Compound, System, Method, Remark, Result
the gas-phase dissociative ionization e⁻ + GeH2(NH3) → GeH2 + NH3⁺ + 2 e⁻, -, ωB97M-V//ωB97X-D3(BJ), not checked against measurements, 0 K thermochemical threshold energy 11.00 eV
bare RuAl (110) substrate, "C atom (in C10H9Co2O4; bonded to C and 2 Co, and to 2 Ru of the surface) of reacted dicobalt hexacarbonyl tert-butylacetylene (split into C10H9Co2O4 (on Al and Ru), 2 × CO (on Ru) and H (on Ru)), coverage 1.00 × 10¹⁴ cm⁻²", RPBE ΔSCF on r2SCAN+rVV10 geometries, "its lab check passed, but had no case like this; other products may be lower", "C 1s core-level binding energy (CLBE, Fermi-level reference, aligned to one measured peak) 284.13 eV"
gaseous B(SMe)3, name: tris(methanethiolato)borane, PBE0-D3(BJ)//ωB97X-D3(BJ), not checked against measurements, IE_v 8.53 eV; adiabatic ionisation energy 8.42 eV
a free-standing (-111) film of 10 cation layers cut from monoclinic (P21/c) ZrO2, bare, one-shot HSE06 on r2SCAN+rVV10 orbitals and geometries, not checked against measurements; the k-mesh can miss a band edge, VBM depth below the mean vacuum level of the two faces 7.60 eV; electron affinity E_vac − EC (avg. of both sides) 2.57 eV; theoretical VBM–CBM gap (counting any surface states) 5.03 eV